{"compound": "GaPr4LaH4", "space_group": "P-3m1, trigonal", "method": "PBEsol", "shear elastic modulus [GPa]": 19, "Young's modulus E [GPa]": 50}